DFT results

Compound & Case & Functional & Remark & Result \\
\hline
a free-standing (101) film of 5 cation layers cut from tetragonal (P42/nmc) HfO2 & indexed on a 3.6 × 3.6 × 5.2 Å cell, with 1 HF taken up on each face per 45 Å² cell & r2SCAN+rVV10 & not checked against measurements & average bond length in cation layer 1 from the surface (averaged over both surfaces) 2.115 Å; average bond length in cation layer 2 from the surface (averaged over both surfaces) 2.147 Å; average bond length in cation layer 3 from the surface (averaged over both surfaces) 2.150 Å \\
antipolar Pbca ZrO$_{2}$ (001) slab in vacuum (2 cation layers) & orientation given in the axes of a 10.1 × 5.3 × 5.1 Å cell, both faces clean & r2SCAN+rVV10 & not checked against measurements; the film left that phase as it relaxed, and what it became depends on the search & average bond length in cation layer 1 from the surface (averaged over both surfaces) 2.037 Å \\
t-Hf$_{0.5}$Zr$_{0.5}$O$_{2}$ (101) slab in vacuum (P42/nmc, 5 cation layers) & indexed on a 3.6 × 3.6 × 5.2 Å cell, Hf and Zr in alternate planes, with 1 × (3 O replaced by 2 N) on each face per 45 Å² cell & r2SCAN+rVV10 & not checked against measurements; it may have no barrier to the lower form; only metastable & mean bond length in cation plane 1 from the higher-E$_{vac}$ surface 2.140 Å; mean bond length in cation plane 2 from the higher-E$_{vac}$ surface 2.147 Å; mean bond length in cation plane 3 from the higher-E$_{vac}$ surface 2.145 Å; mean bond length in cation plane 4 from the higher-E$_{vac}$ surface 2.178 Å; mean bond length in cation plane 5 from the higher-E$_{vac}$ surface 2.118 Å \\